Computed values

CaZrSiGeO7 (space group P1), -1.6% biaxial strain in the (001) plane by SG4 => cell volume per atom 12.7 Å³/atom
tetragonal C2HgN2 (space group No. 122), +4.5% shear deformation between [110] and [001] by DSH => theoretical min. direct gap 8.715 eV